Calculated properties

[r2SCAN] rhombohedral ordered Hg0.5Mg0.5Te (space group #160): lattice parameter a = 4.624 Å, lattice constant c = 22.43 Å
[HSE06] Zr6C5 (space group C2/m): electronic DOS in a window of about ±0.4 eV centered on the Fermi energy = 0.205 states/eV per atom
[r2SCAN] tetragonal Sc2RuNi (space group #123), Cu atom occupying a Ni lattice site, 1 in 8: lattice parameter a = 3.206 Å, lattice constant c = 6.242 Å, average of the 8 shortest interatomic distances from the doping site = 2.784 Å, relative variation of the volume per atom = 0.599 %
[PBEsol] orthorhombic Mg8Au3Sn2(0 1 0) surface (space group #65), 13.7 Å film: electronic DOS in a window of about ±0.2 eV centered on the Fermi energy = 0.491 states/eV per atom